First-principles data

crystal; case; functional; remark; EFS − EIS [eV]
threefold-coordinated Si with two C and one N neighbours and an unpaired dangling bond, near the nitrided SiO2/4H-SiC(11-20) interface; 0.6 Å into the 4H-SiC from interface 1, total charge 0, reaction: Si• + H2O → Si-OH + H; HSE06 hybrid DFT; "one path at one site in one model; an end point may not be fully relaxed; not checked against measurements"; 0.07
an O vacancy near the interface of orthorhombic Hf0.5Zr0.5O2(100) on amorphous SiO2; 5.0 Å into the amorphous SiO2 from interface 1, total charge 0, reaction: Si-Si + H2O → Si-OH + H-Si; r2SCAN meta-GGA; "one path at one site in one model; may include a change elsewhere in the stack; the products have a lower arrangement; the start differs between HSE06 and r2SCAN; not checked against measurements"; -1.28
V_O defect in the interface region of Si4O5N2 on Si(001); 4.7 Å into the amorphous Si4O5N2 from interface 1, total charge 0, reaction: among the atoms of Si-Si + H2, a step that breaks H-H and forms Si-H and Si-H; r2SCAN+rVV10; "one path at one site in one model; may include a change elsewhere in the stack; not checked against measurements"; -2.58
•Si≡O3 defect near the interface of SiO2 on Si-strained Si0.75Ge0.25(110); 4.3 Å into the amorphous SiO2 from interface 2, total charge 0, reaction: Si• + H2 → Si-H + H; HSE06 hybrid DFT; "one path at one site in one model; the reactants have a lower arrangement; the products have a lower arrangement; this method missed its lab check"; 0.15
a regular Al-O bond near the interface of Al2O3 on Al0.25Ga0.75N(0001); 1.6 Å into the amorphous Al2O3 from interface 1, the Ga face, (0001), of Al0.25Ga0.75N against Al2O3, total charge 0, reaction: among the atoms of Al-O + H2O, a step that breaks Ga-O, O-Al, O-Al, Al-O and O-H and forms Ga-O, Al-O, O-H, O-Al, Al-O, Al-O and Al-O; HISS; "one path at one site in one model; not checked against measurements"; -0.59
N dangling bond (backed by two Si) near the interface of Si3N4 on the polar faces of Al0.25Ga0.75N; 2.7 Å into the amorphous Si3N4 from interface 1, the metal face, (0001), of Al0.25Ga0.75N against Si3N4, total charge 0, reaction: N• + H2 → N-H + H; LC-ωPBE; "one path at one site in one model; the dangling bond's spin starts on another atom; the released atom ends up bonded, not free; not checked against measurements"; -1.78
O vacancy near the interface of amorphous Al2O3 on cubic bixbyite In2O3(001); 1.1 Å into the amorphous Al2O3 from interface 2, total charge +1, reaction: H in the O vacancy → the vacancy + H on a nearby anion; HISS; "one path at one site in one model; an end point may not be fully relaxed; the path dips below its start; the products have a lower arrangement; not checked against measurements"; 1.00
V_O near the m-HfO2(001)/a-SiO2 interface; 2.5 Å into the monoclinic HfO2 from interface 1, total charge 0, reaction: among the atoms of the O vacancy + H2, a step that breaks Hf-H and forms Hf-H and Hf-H; RPBE; "one path at one site in one model; the start was held apart, and is no minimum; the path dips below its end; the products have a lower arrangement; not checked against measurements"; -0.82
Si DB backed by three Si atoms near the Si(001)/HfO2 interface; 0.6 Å into the Si from interface 1, the upper (001) face of Si against HfO2, total charge 0, reaction: Si• + H2O → Si-OH + H; HSE06 hybrid DFT; "one path at one site in one model; the released atom ends up bonded, not free; an end point may not be fully relaxed; not checked against measurements"; 0.35
Si DB backed by three C atoms near the 4H-SiC(0001)/Al2O3 interface; 0.9 Å into the 4H-SiC from interface 1, the Si face, (0001), of 4H-SiC against Al2O3, total charge 0, reaction: Si• + H2 → Si-H + H; LC-ωPBE; "one path at one site in one model; the end was held apart, and is no minimum; the same calculation in HSE06 missed its lab check"; 0.16
non-defect O atom near the interface of a-InGa3Zn2O8 with an a-Al2O3 overlayer; 0.8 Å into the amorphous InGa3Zn2O8 from interface 2, total charge +1, reaction: O-H → H on another O, sought towards the channel's middle; r2SCAN meta-GGA; "one path at one site in one model; an end point may not be fully relaxed; the path dips below its start; the reactants have a lower arrangement; not checked against measurements"; -0.36
ordinary In-O bond in the near-interface region of a-SiO2 on a-InGaZnO4, model 2; 0.4 Å into the amorphous SiO2 from interface 1, total charge 0, reaction: In-O + HF → In-F + H-O; RPBE; "one path at one site in one model; the bonds that change differ from those named; the end is hardly a minimum; not checked against measurements"; 1.22
vacant oxygen site near the boundary between the Al2O3 overlayer and arsenic-terminated In0.5Ga0.5As(001); 1.8 Å into the amorphous Al2O3 from interface 1, the upper As-terminated (001) face of In0.5Ga0.5As against Al2O3, total charge +1, reaction: H in the O vacancy → the vacancy + H on a nearby anion; HSE06 hybrid DFT; "one path at one site in one model; an end point may not be fully relaxed; may include a change elsewhere in the stack; the path dips below its end; not checked against measurements"; 0.64
Ga dangling bond back-bonded to three N atoms near the interface of SiO2 on the polar faces of GaN; 0.7 Å into the GaN from interface 1, the Ga face, (0001), of GaN against SiO2, total charge 0, reaction: Ga-H + H′2 → Ga-H′ + HH′; HSE06 hybrid DFT; "one path at one site in one model; an end point may not be fully relaxed; the path dips below its end; not checked against measurements"; -0.42
Si DB (back-bond neighbors: 1 Ge, 1 O, 1 Si) near the SiO2/strained Si0.5Ge0.5(001) interface (in-plane lattice constant of Si); 0.7 Å into the Si0.5Ge0.5 from interface 2, total charge +1, reaction: among the atoms of Si-H + H in a bond of the channel, a step that breaks Si-H and Si-H and forms Si-Si and H-H; HSE06 hybrid DFT; "one path at one site in one model; the H2 is bound to the site; this method missed its lab check"; 0.39
O vacancy near the amorphous HfO2/amorphous InGa3Zn2O8 interface; 0.2 Å into the amorphous HfO2 from interface 1, total charge +2, reaction: H in the O vacancy + H on a nearby anion → the vacancy + H2; HISS; "one path at one site in one model; an end point may not be fully relaxed; the reactants have a lower arrangement; the products have a lower arrangement; not checked against measurements"; -0.22